- (CH3)2Si[N(CH3)2]2 adsorbed on clean Pt(111), molecular adsorbate, areal density 0.94 nm⁻²: rev-vdW-DF2 shortest bond from adsorbate N to surface Pt 2.28 Å